{"formula": "SrCaFe2O6", "sg": "Cm", "xc": "r2SCAN", "density [g/cm³]": 5.10, "energy above competing phases [meV/atom]": 16, "cohesive energy [eV/atom]": 5.29, "states at Fermi level [per eV per atom]": 0.09}
{"formula": "BeAl2S4", "sg": "Fd-3m", "xc": "PBE", "volume [Å³ per atom]": 16.7}